Simulation summary

| crystal | symmetry | system | method | result |
|---|---|---|---|---|
| OsY3Zn2 | P4/mmm | - | r²SCAN | electronic DOS in a window of about ±0.2 eV centered on the Fermi energy 0.714 states/eV per atom; Hill shear modulus 40.91 GPa; modulus of elasticity (Hill average) 105.0 GPa; elastic stiffness coefficient c11 137.2 GPa; elastic stiffness coefficient c12 61.96 GPa; elastic stiffness coefficient c13 59.06 GPa |
| AlMnMoW | F-43m | lattice fixed to that of WMnFeAl | AM05+SOC | electronic DOS in a window of about ±0.2 eV centered on the Fermi energy 0.979 states/eV per atom; largest single-site spin moment (m_max) 0.001 μ_B |
| BCo | Pnma | biaxially strained by +1.5% in the (010) plane | BLYP | electronic DOS in a window of about ±0.2 eV centered on the Fermi energy 0.417 states/eV per atom; strain energy per atom 4.408 meV/atom; average in-plane stress (σxx + σyy)/2 (tensile > 0) 5.835 GPa |
| TaW3Ag2 | Cmmm | - | PBEsol | electronic DOS in a window of about ±0.2 eV centered on the Fermi energy 0.623 states/eV per atom; unscreened plasma energy averaged over polarisation directions 5.566 eV; ρ0λ averaged over transport directions 9.700 10⁻¹⁶ Ω m² |
| AuCaZn3 | I4mm | - | HSE06 | electronic DOS in a window of about ±0.2 eV centered on the Fermi energy 0.407 states/eV per atom |
| Ge6TaV2 | C222 | - | r²SCAN | electronic DOS in a window of about ±0.2 eV centered on the Fermi energy 0.471 states/eV per atom |
| AgCo2Ti2 | Immm | - | LDA | electronic DOS in a window of about ±0.2 eV centered on the Fermi energy 1.178 states/eV per atom; largest single-site spin moment (m_max) 0.000 μ_B |
| Co2NiSi3 | P4/mmm | - | WC | electronic DOS in a window of about ±0.2 eV centered on the Fermi energy 0.683 states/eV per atom |